DFT results

cesium rubidium selenide (CsRbSe) [P4/nmm, #129] / TDDFT on the F centre (PBE0, in an embedded cluster) / mean F-center absorption energy (TDDFT) 2.00 eV / lowest F-center absorption energy (TDDFT) 1.856 eV / F-centre absorption band splitting by time-dependent density functional theory 0.22 eV
matlockite-type barium fluoride iodide / TDDFT on the F centre (PBE0, in an embedded cluster) / mean F-center absorption energy (TDDFT) 2.31 eV / lowest F-center absorption energy (TDDFT) 2.274 eV / F-centre absorption band splitting by time-dependent density functional theory 0.10 eV